Calculated properties

Calculations on Rb2TlInBr4 (space group No. 10) with r2SCAN meta-GGA yield a mean distance from the Rb site to its 6 nearest neighbours of 3.436 Å.
With r2SCAN meta-GGA, we obtain for RbNa2Sc3Se6 (space group No. 8) a mean distance from the Rb site to its 6 nearest neighbours of 3.222 Å.
With r2SCAN meta-GGA, we obtain for RbTcF6 (space group Fm-3m) (remark: doubtful) a mean distance from the Rb site to its 6 nearest neighbours of 2.803 Å.
With r2SCAN meta-GGA, we obtain for RbSbO2 (space group No. 15) a mean distance from the Rb site to its 6 nearest neighbours of 3.011 Å.
Calculations on RbNaTeBr4Cl2 (space group No. 5) with HSE06 hybrid DFT yield a mean distance from the Rb site to its 6 nearest neighbours of 3.468 Å.
Calculations on Rb6H4IBr (space group No. 12) with r2SCAN meta-GGA yield a mean distance from the Rb site to its 6 nearest neighbours of 3.231 Å.